compound; system; theory; remark; result
O-covered Mo(110) (0.50 ML, threefold sites, 2×1); "surface Mo atom (bonded to 2 O and 10 Mo, and to O of the adsorbate; 1.1 Å below the adsorbate-free surface's top heavy atom; one of 2 alike) beside intact adsorbed MoO2Cl2, θ = 0.89 nm⁻²"; r2SCAN ΔSCF on r2SCAN+rVV10 geometries; "its lab check passed, but had no case like this; partly dissociated, with a bond stretched by over 18%"; "Mo 3d5/2 binding energy (referenced to the Fermi level, calibrated to one measured line) 228.38 eV; Mo 3d5/2 core-level shift with respect to the substrate line 0.49 eV; initial-state term of ΔE_B(Mo 3d5/2) relative to the substrate line 0.56 eV; ΔBE_final(Mo 3d5/2) vs. substrate peak -0.07 eV"
pristine RuAl (110) facet; Mo atom (bonded to 2 O and 2 Cl, and to 2 Ru and Al of the surface) of intact adsorbed MoO2Cl2, θ = 1.00 nm⁻²; r2SCAN ΔSCF on r2SCAN+rVV10 geometries; "its lab check passed, but had no case like this; partly dissociated, with a bond stretched by over 18%; its calibration, in a metal, may not carry over; at best metastable, as a reacted form is lower; less sure for a transition metal in a compound"; Mo 3d5/2 binding energy (referenced to the Fermi level, calibrated to one measured line) 229.46 eV
pristine InP (110) facet; "Mo atom (in ClMoO2; bonded to 2 O and Cl, and to P of the surface) of the adsorbed product of the step MoO2Cl2 → MoO2Cl* + Cl*, θ = 0.68 nm⁻²"; HSE06 ΔSCF on r2SCAN+rVV10 geometries; "its lab check passed, but had no case like this; its calibration, in a metal, may not carry over; the product may have lower forms; less sure, as electrons probably drifted into a level that the hole pulls down; functionals disagree widely; less sure for a transition metal in a compound"; Mo 3d5/2 XPS peak position on a binding-energy scale zeroed at the adsorbate-free surface's vacuum level and calibrated with one measured line 236.67 eV
Mo(110)/a-Al2O3/Mo(110) (+6.2 O/nm²); "Mo atom (bonded to 1 O at 2.14 Å, 8 Mo at 2.64 to 3.17 Å and 1 Nb at 3.13 Å; bonded to the added Nb; in the electrode's outer plane) at Nb on Al's site (2.1 Å into the amorphous Al2O3 from the electrode's outer plane) in a stack"; r2SCAN ΔSCF; "atoms' shifts narrowly missed their lab check; one small model of the interface; the stack has a lower, rebuilt form"; "Mo 3d5/2 binding energy relative to the Fermi level, calibrated to one measured line 228.08 eV; Mo 3d core-level shift relative to the mean binding energy inside the defect-free electrode 0.01 eV"
Co(0001) (clean surface); "Mo atom (in C5MoO5; bonded to 5 C and O, and to 2 Co of the surface) of reacted Mo(CO)6 (split into C5MoO5 (on Co) and CO (on Co)), θ = 1.19 nm⁻²"; RPBE ΔSCF on r2SCAN+rVV10 geometries; "its lab check passed, but had no case like this; its calibration, in a metal, may not carry over; other products may be lower; less sure for a transition metal in a compound"; Mo 3d5/2 binding energy (referenced to the Fermi level, calibrated to one measured line) 227.79 eV
p(2×2) asymmetric-dimer reconstruction of clean Ge(100); Mo atom (bonded to 2 O and 2 Cl, and to Ge of the surface) of intact adsorbed MoO2Cl2, θ = 0.78 nm⁻²; HSE06 ΔSCF on r2SCAN+rVV10 geometries; "its lab check passed, but had no case like this; its calibration, in a metal, may not carry over; less sure, as electrons probably drifted into a level that the hole pulls down; less sure for a transition metal in a compound"; Mo 3d5/2 XPS peak position on a binding-energy scale zeroed at the adsorbate-free surface's vacuum level and calibrated with one measured line 235.91 eV
pristine GaAs (110) facet; Mo atom (bonded to 2 O and 2 Cl, and to As of the surface) of intact adsorbed MoO2Cl2, θ = 0.74 nm⁻²; r2SCAN ΔSCF on r2SCAN+rVV10 geometries; "its lab check passed, but had no case like this; its calibration, in a metal, may not carry over; less sure, as electrons probably drifted into a level that the hole pulls down; functionals disagree widely; less sure for a transition metal in a compound"; Mo 3d5/2 XPS peak position on a binding-energy scale zeroed at the adsorbate-free surface's vacuum level and calibrated with one measured line 236.14 eV
InGaZnO4 (amorphous, 6.9 surface OH per nm²); "Mo atom (in F6Mo; bonded to 6 F, and to O of the surface) of reacted MoF6 (turned into F6MoO (with O from the slab, on In and Zn)), θ = 0.86 nm⁻²"; r2SCAN ΔSCF on r2SCAN+rVV10 geometries; "its lab check passed, but had no case like this; one small patch, and a learned potential made the glass; the surface is metastable, as it has a lower form; its calibration, in a metal, may not carry over; other products may be lower; less sure, as electrons probably drifted into a level that the hole pulls down; functionals disagree widely; less sure for a transition metal in a compound"; Mo 3d5/2 XPS peak position on a binding-energy scale zeroed at the adsorbate-free surface's vacuum level and calibrated with one measured line 238.89 eV
bare NiSi (010) substrate (Pnma axes, b < a, c); Mo atom (bonded to 2 O and 2 Cl, and to 2 Si and 2 Ni of the surface) of intact adsorbed MoO2Cl2, θ = 0.89 nm⁻²; PBEsol ΔSCF on r2SCAN+rVV10 geometries; "its lab check passed, but had no case like this; the thin slab distorts; the surface is metastable, as it has a lower form; its calibration, in a metal, may not carry over; less sure for a transition metal in a compound"; Mo 3d5/2 binding energy (referenced to the Fermi level, calibrated to one measured line) 228.71 eV
amorphous SiO2 with 4.1 OH per nm²; "Mo atom (in C8H18MoN2; bonded to 2 N, and to 2 O of the surface) of the adsorbed product of the step O-H* + O-Mo(NtBu)2(NMe2)* → (O)2Mo(NtBu)2* + HNMe2 (earlier: Mo(NtBu)2(NMe2)2 binds at O-H and loses NMe2 as HNMe2), coverage 0.69 per nm²"; PBEsol ΔSCF on r2SCAN+rVV10 geometries; "its lab check passed, but had no case like this; one small patch, and a learned potential made the glass; the surface is metastable, as it has a lower form; its calibration, in a metal, may not carry over; the product may have lower forms; less sure for a transition metal in a compound"; Mo 3d5/2 XPS peak position on a binding-energy scale zeroed at the adsorbate-free surface's vacuum level and calibrated with one measured line 236.42 eV
Pt(111) (clean surface); "Mo atom (in Cl2MoO; bonded to O and 2 Cl, and to 3 Pt of the surface) of the adsorbed product of the step MoO2Cl2 → MoOCl2* + O*, θ = 0.94 nm⁻²"; r2SCAN ΔSCF on r2SCAN+rVV10 geometries; "its lab check passed, but had no case like this; the program warned about the relaxation's electronic state; its calibration, in a metal, may not carry over; the product may have lower forms; less sure for a transition metal in a compound"; Mo 3d5/2 binding energy (referenced to the Fermi level, calibrated to one measured line) 229.57 eV
bare anatase TiO2(101); "Mo atom (in ClMoO2; bonded to 2 O and Cl, and to O of the surface) of the adsorbed product of the step MoO2Cl2 → MoO2Cl* + Cl*, coverage 0.86 per nm²"; HSE06 ΔSCF on r2SCAN+rVV10 geometries; "its lab check passed, but had no case like this; its calibration, in a metal, may not carry over; the product may have lower forms; less sure, as electrons probably drifted into a level that the hole pulls down; functionals disagree widely; less sure for a transition metal in a compound"; Mo 3d5/2 XPS peak position on a binding-energy scale zeroed at the adsorbate-free surface's vacuum level and calibrated with one measured line 238.91 eV